Simulation summary

Crystal	Space group	Case	Functional	Remark	Result
NiSi	Pnma	MnP-type structure, axes b < a < c, in uniaxial strain normal to (010), lateral lattice held	r²SCAN	past the first instability in r2SCAN	smallest Christoffel matrix eigenvalue ρv² over all directions at 15% tensile strain 26.5 GPa; smallest Christoffel matrix eigenvalue ρv² over all directions at 18% tensile strain 27.5 GPa; smallest Christoffel matrix eigenvalue ρv² over all directions at 30% tensile strain -100.9 GPa
ZrB2	P6/mmm	AlB2-type structure, in tension along [0001], other stresses relaxed	r²SCAN	-	smallest Christoffel matrix eigenvalue ρv² over all directions at 25% tensile strain 52.4 GPa